Task: estimate the GGA-PBE result for D023 HfAl₃ (under uniaxial strain of +2% in the [001] direction, other dimensions fixed).
Answer: density of states N(E) averaged over approximately E_F ± 0.2 eV 0.267 states/eV per atom

Q: What does LAK give for Hf4 S1 Se7 in Cm (+2.4% (100) biaxial strain) (remark: doubtful)?
A: The average electron effective mass is 0.62 m0.

Task: estimate the PET-OMat-S (machine-learned potential) result for Mo1 O6 W1 in Pmma (sheared by +1.2% between the [100] and [001] axes).
Answer: strain energy per atom 0.375 meV per atom and shear stress 0.670 GPa

Task: estimate the BLYP result for TiNiGe in Pnma.
Answer: volume per atom 14.7 Å^3/atom

Q: What does MACE-MPA-0 (machine-learned potential) give for Se1 Te2 Zn3 in I4̄m2?
A: The compression modulus is 48 GPa.

Task: estimate the DFT-LDA result for CuGaSi in P4/nmm.
Answer: lowest zone-center optical phonon frequency (negative if imaginary) -35.88 cm⁻¹

Q: What does GGA-PBEsol give for Ga1 N2 Sc1 in R3̄m (+1% (0001) biaxial strain)?
A: The lowest zone-center optical phonon frequency (negative if imaginary) is 131.8 cm⁻¹ and the average high-frequency dielectric constant is 9.077.

Q: What does r2SCAN+rVV10 give for Mg2AuAg in Fm-3m (+1.5% biaxial strain in the (111) plane)?
A: The density of states N(E) averaged over approximately E_F ± 0.2 eV is 0.249 states/eV per atom and the average Fermi velocity is 13.41 10⁵ m/s.

Task: estimate the GGA-PBE result for Ni3Cd2Si3As6 in I-43m.
Answer: lattice parameter a 10.18 Å

Task: estimate the rSCAN result for Zr3Al3C5 in P63/mmc.
Answer: density of states N(E) averaged over approximately E_F ± 0.4 eV 0.085 states/eV per atom

Task: estimate the GGA-PBEsol result for ZrMoO5 in Pm (+2% biaxial strain in the (010) plane).
Answer: hole conductivity effective mass (directional harmonic mean) 1.901 m0, strain energy per atom 9.414 meV per atom and ⟨σ_∥⟩ (tension positive) 5.532 GPa

Q: What does GGA-PBE give for rocksalt TiO?
A: The density of states N(E) averaged over approximately E_F ± 0.2 eV is 0.645 states/eV per atom.